We ran r²SCAN on Er2OS2 (space group P21/c) and found that its formation energy is -3.0 eV/atom.
We ran r²SCAN on TiWPd6 (space group P63/mmc) and found that its formation energy is -0.3 eV/atom.
We ran r²SCAN on Bi2Si3O9 (space group P63/m) and found that its electron effective mass is 0.88 m_e.
When (N2O)(SO2F2)3 (space group P1) is calculated with r2SCAN+rVV10, the magnetic moment is 0.0 μB/atom.
We ran r2SCAN+rVV10 on Cs2Mo6Se3S3 (space group P-3) and found that its density is 5.72 g/cm³, its energy above competing phases is 3 meV/atom and its cohesive energy is 4.83 eV/atom.
We ran r2SCAN+U on Ti2TaO6 (space group C2/m) and found that its largest atomic moment is 0.34 μB, its magnetisation is 0.00 T and its lead of parallel spins over the best other order is -2 meV per magnetic atom.
We ran HSE06 on Li2CoN (space group C2/m) and found that its calculated band gap is 0.6 eV.
We ran r2SCAN+U on MgCoO2 (space group P4/m) and found that its bulk modulus is 180 GPa.
When the (100) surface of half-Heusler MgPtSb (space group F-43m) is calculated with r²SCAN, the work function is 4.5 eV.
We ran r²SCAN on Mg2As2O7 (space group C2) and found that its energy above competing phases is -5 meV/atom.
We ran r²SCAN on CaAu3Cd2 (space group P63/mmc) and found that its density is 11.28 g/cm³, its energy above competing phases is 18 meV/atom, its cohesive energy is 2.90 eV/atom and its states at Fermi level is 0.30 per eV per atom.
When Mg7Be8PbSn16P32 (space group P-4) is calculated with r2SCANh, the volume is 22 Å³/atom.
We ran r²SCAN on a (10-14)-oriented ZrNbC2 surface (space group P63/mmc) and found that its work function is 3.5 eV.
We ran r²SCAN on Pb12Ti11TcO35Cl (space group P4mm) and found that its bulk modulus is 74 GPa.
We ran r2SCAN+rVV10 on CdIn2GeP4 (space group I-4) and found that its shear modulus is 36 GPa and its Young's modulus is 92 GPa.
When BiMg2VO6 (space group Pnma) is calculated with HSE06, the calculated least direct gap is 4.69 eV, the density is 5.06 g/cm³ and the energy above competing phases is 2 meV/atom. Measurements on BiMg2VO6 (Cmcm) find a density of 5.093 g/cm³ (single crystal, calculated from X-ray cell, single-crystal X-ray diffraction).